Computed values

When the aqueous cleavage of the Si-N bond of Si(NH2)3-NH2 (a cluster model of silicon nitride) by water (helped by H3PO4) (3 further explicit waters, etchant at 1 mol/L, associative path) is calculated with ωB97M-V/SMD//B3LYP-D4 (remark: this method missed its lab check; ωB97M-V's Si-N barriers are far below those from measured etch rates), the ΔG‡ at 25 °C (maximum rise in G from the reactants or any prior minimum) is 38.7 kJ/mol and the log10(k_Eyring/s⁻¹) per bond at 25 °C with 1 mol/L etchant is 6.0. We ran PBE0-D3(BJ)/SMD//B3LYP-D4 on the aqueous cleavage of the Si-C bond of SiF3-C6H5 (a cluster model of a low-k film, as made or after a plasma) by water (+3 explicit H2O, pure H2O, associative) (remark: this method missed its lab check) and found that its ΔG‡ at 25 °C (maximum rise in G from the reactants or any prior minimum) is 116.1 kJ/mol and its log10 of the pseudo-first-order Eyring rate constant per bond in s⁻¹ at 25 °C in pure water is -7.5.